Formula; Symmetry; Functional; Result
Mg2FeTa2O8; C2/c, No. 15; r²SCAN+U; cell volume per atom 11.3 Å³/atom
Rh3PtSn; P-1, No. 2; r²SCAN; magnetic moment per atom 0.14 μ_B/atom
Ti2Pd2In; P4/mbm; r²SCAN; "ε_2^inter(0.5 eV) 37; ε_2^inter(0.75 eV) 36; ε_2^inter(1 eV) 46; ε_2^inter(1.25 eV) 37; ε_2^inter(1.5 eV) 33; ε_2^inter(2 eV) 26"
Ni6Ge2H; Fm-3m, No. 225; r²SCAN; "average partial charge on nickel by Bader partitioning -0.02 e; average partial charge on germanium by Bader partitioning 0.18 e; average partial charge on hydrogen by Bader partitioning -0.25 e"
Be(OH)2; P41212; r²SCAN; computed direct gap E_g^dir 6.21 eV
Y3Pd5; Cmcm; r²SCAN; "mean Bader basin volume V_Bader of Y 14.8 Å^3; mean Bader basin volume V_Bader of Pd 22.5 Å^3"
Ce3CI5; P-1, No. 2; HSE; computed band gap 0.66 eV
La3CI5; P-1; r²SCAN+rVV10; "stiffness coefficient c24 0.4 GPa; stiffness coefficient c25 -1.8 GPa; stiffness coefficient c26 -5.3 GPa; stiffness coefficient c34 -6.5 GPa; stiffness coefficient c35 -4.1 GPa; stiffness coefficient c36 1.5 GPa"